Simulation summary

r²SCAN+rVV10 gives a free-standing (110) film of 12 cation layers cut from cubic (Fm-3m) HfO2 (bare, held to its symmetry) (remark: this method missed its lab check; keeps its phase only while its symmetry is held) a change from the bulk in the spacing between cation layers 1 and 2 (counted from the surface, mean of both faces) of -22.8 %, a change from the bulk in the spacing between cation layers 2 and 3 (counted from the surface, mean of both faces) of 14.7 %, a change from the bulk in the spacing between cation layers 3 and 4 (counted from the surface, mean of both faces) of -7.2 %, a change from the bulk in the spacing between cation layers 4 and 5 (counted from the surface, mean of both faces) of 4.3 %, a change from the bulk in the spacing between cation layers 5 and 6 (counted from the surface, mean of both faces) of -2.8 % and a change from the bulk in the spacing between cation layers 6 and 7 (counted from the surface, mean of both faces) of 2.3 %.
r²SCAN+rVV10 predicts that a free-standing (111) film of 5 cation layers cut from cubic P-43m ZrO2 (in-plane lattice relaxed, with areas as cut, bare, held to its symmetry) (remark: this method missed its lab check; keeps its phase only while its symmetry is held) has a change from the bulk in the spacing between cation layers 1 and 2 (counted from the face with the higher vacuum level) of 1.5 %, a change from the bulk in the spacing between cation layers 2 and 3 (counted from the face with the higher vacuum level) of 3.5 %, a change from the bulk in the spacing between cation layers 3 and 4 (counted from the face with the higher vacuum level) of 3.5 % and a change from the bulk in the spacing between cation layers 4 and 5 (counted from the face with the higher vacuum level) of 1.8 %.
r²SCAN+rVV10 predicts that a free-standing Hf0.5Zr0.5O2 slab (parent phase: monoclinic P21/c, orientation: (010), cation layers: 6) (ordered in alternate Hf and Zr planes, surface peroxide formed by adding 1 O per face to a 27 Å² cell) (remark: not checked against measurements) has a change from the bulk in the spacing between cation layers 1 and 2 (counted from the surface, mean of both faces) of -8.6 %, a change from the bulk in the spacing between cation layers 2 and 3 (counted from the surface, mean of both faces) of 1.8 % and a change from the bulk in the spacing between cation layers 3 and 4 (counted from the surface, mean of both faces) of -0.7 %.
r²SCAN+rVV10 predicts that free-standing TiO2(110) (α-PbO2-type parent phase, Pbcn, No. 60, thickness of 5 cation layers) (Miller indices referred to a 4.5 × 5.5 × 4.9 Å cell, clean surface) (remark: this method missed its lab check) has a change from the bulk in the spacing between cation layers 1 and 2 (counted from the surface, mean of both faces) of -0.8 % and a change from the bulk in the spacing between cation layers 2 and 3 (counted from the surface, mean of both faces) of -0.9 %.